{"formula": "F-43m GaAs(110) on Cc Cu2GeSe3(010)", "xc": "r²SCAN+rVV10 with HSE06 band edges", "valence band offset Ev(GaAs) − Ev(Cu₂GeSe₃) [eV]": -0.203, "conduction band offset Ec(GaAs) − Ec(Cu₂GeSe₃) [eV]": 0.620}